First-principles data

CsAgF3 perovskite, +0.75% uniaxial deformation along [110] by PET-MAD-S 1.6 (machine-learned potential) -> strain energy 0.089 meV atom⁻¹, tension-positive uniaxial stress 0.199 GPa